Simulation summary

We ran r²SCAN+U on CeCmZr2O7 (Imma) and found that its shortest Zr–O distance is 2.10 Å, its Cm–O nearest-neighbor distance is 2.31 Å and its shortest Ce–O distance is 2.33 Å.

When C3H5N4NaO6 (P2_1/c) is calculated with r²SCAN+rVV10, the hole DOS effective mass is 6.4 mₑ, the valence-band effective DOS at 300 K is 4.1e+20 cm⁻³ and the VB1–VB2 splitting is 0.00 eV.

We ran r²SCAN on ScPt6Sn (P4/mmm) and found that its mean atoms-in-molecules (AIM) charge on Sc is 1.73 e, its mean atoms-in-molecules (AIM) charge on Pt is -0.49 e and its mean atoms-in-molecules (AIM) charge on Sn is 1.22 e.

When SnLa2I8 (C2/m) is calculated with r²SCAN+rVV10, the average Bader volume per La atom is 23.0 Å3, the average Bader volume per Sn atom is 24.9 Å3 and the average Bader volume per I atom is 46.6 Å3.